Calculated properties

[revPBE+D3(BJ)] cubic perovskite PbRbBr₃, lattice fixed to that of CsPbBr₃: Hill-averaged shear modulus GH = 8.76 GPa, isotropic Young's modulus in the Voigt–Reuss–Hill (VRH) scheme = 22.76 GPa, C11 = 47.47 GPa, C12 = 4.72 GPa, C44 = 4.33 GPa